Computed values

When LiGdPtGe2 (I-4m2) is calculated with r2SCAN meta-GGA, the stiffness matrix element C13 is 80.65 GPa, the stiffness matrix element C33 is 185.9 GPa, the stiffness matrix element C44 is 65.51 GPa, the largest atomic spin magnetic moment is 7.135 μB, the ν (Hill average) is 0.272 and the polycrystalline P-wave velocity is 4.388 km s⁻¹.
When MoTi2Zn (P4/mmm) is calculated with DFT (PBEsol), the stiffness matrix element C13 is 99.07 GPa, the stiffness matrix element C33 is 197.5 GPa, the stiffness matrix element C44 is 28.74 GPa, the unscreened plasma energy averaged over polarisation directions is 4.632 eV, the ab-plane unscreened plasma frequency is 4.833 eV and the orientation-averaged ρλ product is 8.929 10⁻¹⁶ Ω m².
When In2Hf (P4/mmm) is calculated with HSE06 hybrid DFT, the stiffness matrix element C13 is 62.54 GPa, the stiffness matrix element C33 is 158.3 GPa, the stiffness matrix element C44 is 19.52 GPa, the ν (Hill average) is 0.342, the polycrystalline P-wave velocity is 3.384 km s⁻¹ and the polycrystalline transverse sound velocity is 1.659 km s⁻¹.
When MoRu2Ni (P4/mmm) is calculated with HSE06 hybrid DFT, the stiffness matrix element C13 is 253.6 GPa, the stiffness matrix element C33 is 449.0 GPa, the stiffness matrix element C44 is 205.1 GPa, the ν (Hill average) is 0.275, the polycrystalline P-wave velocity is 6.841 km s⁻¹ and the polycrystalline transverse sound velocity is 3.810 km s⁻¹.
When MgAl2GeO6 (R3) is calculated with DFT (PBEsol), the stiffness matrix element C13 is 104.7 GPa, the stiffness matrix element C33 is 387.5 GPa, the stiffness matrix element C44 is 115.0 GPa, the ν (Hill average) is 0.253, the polycrystalline P-wave velocity is 9.161 km s⁻¹ and the polycrystalline transverse sound velocity is 5.269 km s⁻¹.
When ZnPd2Sr (R-3m) is calculated with DFT (PBEsol), the stiffness matrix element C13 is 25.66 GPa, the stiffness matrix element C33 is 84.52 GPa, the stiffness matrix element C44 is 16.20 GPa, the unscreened plasma energy averaged over polarisation directions is 5.062 eV, the ab-plane unscreened plasma frequency is 5.569 eV and the Drude plasma energy ħω_p along the c axis is 3.853 eV.
When GaAlAg2S4 (I-4) is calculated with DFT (PBEsol), the stiffness matrix element C13 is 63.84 GPa, the stiffness matrix element C33 is 86.93 GPa, the stiffness matrix element C44 is 26.28 GPa, the ν (Hill average) is 0.367, the polycrystalline P-wave velocity is 4.823 km s⁻¹ and the polycrystalline transverse sound velocity is 2.211 km s⁻¹.
When CdLiKSe2 (P3m1) is calculated with DFT (PBEsol), the stiffness matrix element C13 is 17.34 GPa, the stiffness matrix element C33 is 47.26 GPa, the stiffness matrix element C44 is 17.78 GPa, the ν (Hill average) is 0.263, the polycrystalline P-wave velocity is 3.609 km s⁻¹ and the polycrystalline transverse sound velocity is 2.045 km s⁻¹.
When Al3Co4Si (P4/mmm) is calculated with DFT (PBEsol), the stiffness matrix element C13 is 157.8 GPa, the stiffness matrix element C33 is 266.8 GPa, the stiffness matrix element C44 is 145.3 GPa, the largest atomic spin magnetic moment is 0.465 μB, the ν (Hill average) is 0.273 and the polycrystalline P-wave velocity is 7.292 km s⁻¹.
When AsSeI (P3m1) is calculated with rev-vdW-DF2, the stiffness matrix element C13 is 11.54 GPa, the stiffness matrix element C33 is 30.52 GPa, the stiffness matrix element C44 is 10.18 GPa and the ν (Hill average) is 0.258.
When NbWMo2 (P4/mmm) is calculated with DFT (PBEsol), the stiffness matrix element C13 is 164.2 GPa, the stiffness matrix element C33 is 475.5 GPa, the stiffness matrix element C44 is 100.2 GPa, the ν (Hill average) is 0.306, the polycrystalline P-wave velocity is 5.912 km s⁻¹ and the polycrystalline transverse sound velocity is 3.127 km s⁻¹.
We ran r2SCAN meta-GGA on Ti2TaBi (P4/mmm) and found that its stiffness matrix element C13 is 80.00 GPa, its stiffness matrix element C33 is 234.3 GPa, its stiffness matrix element C44 is 71.08 GPa, its ν (Hill average) is 0.279, its polycrystalline P-wave velocity is 4.558 km s⁻¹ and its polycrystalline transverse sound velocity is 2.523 km s⁻¹.
We ran r2SCAN meta-GGA on InBiS2 (R3m) and found that its stiffness matrix element C13 is 13.36 GPa, its stiffness matrix element C33 is 23.20 GPa, its stiffness matrix element C44 is 8.38 GPa, its ν (Hill average) is 0.279, its polycrystalline P-wave velocity is 2.634 km s⁻¹ and its polycrystalline transverse sound velocity is 1.457 km s⁻¹.
When In2YNaCl6 (R3) is calculated with DFT (PBEsol), the stiffness matrix element C13 is 12.36 GPa, the stiffness matrix element C33 is 16.41 GPa, the stiffness matrix element C44 is 7.75 GPa, the ν (Hill average) is 0.348, the polycrystalline P-wave velocity is 2.784 km s⁻¹ and the polycrystalline transverse sound velocity is 1.345 km s⁻¹.
We ran HSE06 hybrid DFT on Cu2Ba (P6/mmm) and found that its stiffness matrix element C13 is 23.68 GPa, its stiffness matrix element C33 is 47.24 GPa, its stiffness matrix element C44 is 20.34 GPa, its ν (Hill average) is 0.279, its polycrystalline P-wave velocity is 3.219 km s⁻¹ and its polycrystalline transverse sound velocity is 1.783 km s⁻¹.
We ran DFT (PBEsol) on AgScMg2 (P4mm) and found that its stiffness matrix element C13 is 47.77 GPa, its stiffness matrix element C33 is 61.24 GPa, its stiffness matrix element C44 is 46.58 GPa, its unscreened plasma energy averaged over polarisation directions is 4.494 eV, its ab-plane unscreened plasma frequency is 4.470 eV and its Drude plasma energy ħω_p along the c axis is 4.541 eV.